Task: estimate the HSE06 hybrid DFT result for a (0001) slab of hexagonal Ba5Ru2O10 (P63/mmc, No. 194) (terminated by a half-occupied layer of O over Ba, from the bulk band edges).
Answer: electron affinity 1.13 eV

Q: What does r2SCAN meta-GGA give for a (0 0 1) slab of monoclinic RbSm(CO3)2 (C2/c, No. 15) (terminated by O over O and O, from the bulk band edges) (remark: 4f levels left out)?
A: The electron affinity is 1.84 eV.

Task: estimate the r2SCAN+rVV10 result for a (0 0 1) slab of triclinic In2(C2O4)(SeO3)2·4H2O (P-1, No. 2) (terminated by O over O and H, from the bulk band edges).
Answer: electron affinity 3.09 eV

Task: estimate the HSE06 hybrid DFT result for a (1 0 0) slab of monoclinic Na(CH4ON2)Cl·H2O (C2, No. 5) (terminated by H over H and N, from the bulk band edges).
Answer: electron affinity -0.24 eV

Q: What does r2SCAN meta-GGA give for the (0001) surface of GdOF (R-3m) (ending in F over Gd, from the bulk band edges)?
A: The electron affinity is 1.77 eV.

Task: estimate the HSE06 hybrid DFT result for the (010) surface of La2SiO5 (P21/c) (ending in O over La, from the bulk band edges).
Answer: electron affinity 0.64 eV

Task: estimate the r2SCAN meta-GGA result for a (1 1 0) slab of orthorhombic CaB4O7 (Pmn21, No. 31) (terminated by BO over 2 O, from the bulk band edges).
Answer: electron affinity 0.13 eV

Task: estimate the HSE06 hybrid DFT result for the (010) surface of InGaN2 (Pmc21) (ending in InN over Ga, from the bulk band edges).
Answer: electron affinity 4.04 eV

Q: What does HSE06 hybrid DFT give for a (1 0 0) slab of monoclinic Bi2S3 (C2/m, No. 12) (terminated by S over S and Bi, from the bulk band edges)?
A: The electron affinity is 4.95 eV.

Q: What does HSE06 hybrid DFT give for the (100) surface of SnSiF6 (Fm-3m) (ending in F over SnSiF4, from the bulk band edges)?
A: The electron affinity is 2.78 eV.

Q: What does r2SCAN+U give for the (001) surface of Ni2Te3O8 (C2/c) (ending in O over Te, from the bulk band edges)?
A: The electron affinity is 2.36 eV.

Q: What does r2SCAN+U give for a (0 1 0) slab of monoclinic MnTaO4 (P2/c, No. 13) (terminated by 2 O over Mn, from the bulk band edges)?
A: The electron affinity is 5.37 eV.

Q: What does HSE06 hybrid DFT give for a (0 0 1) slab of monoclinic CaCuP4O12 (C2/c, No. 15) (terminated by 2 O over O, from the bulk band edges)?
A: The electron affinity is 5.75 eV.

Q: What does HSE06 hybrid DFT give for the (001) surface of orthorhombic CsPbBr3 (Pnma) (ending in half a plane of Br over Pb, from the bulk band edges)?
A: The electron affinity is 3.16 eV.

Task: estimate the r2SCAN meta-GGA result for a (0 0 1) slab of tetragonal Ba2MgSi2O7 (terminated by 2 Ba over 2 O, from the bulk band edges).
Answer: electron affinity -1.89 eV

Task: estimate the HSE06 hybrid DFT result for a (0 1 0) slab of monoclinic ordered Ca3Sb1.5P0.5 (P21/c, No. 14) (terminated by Ca over Ca and CaSb, from the bulk band edges).
Answer: electron affinity 1.65 eV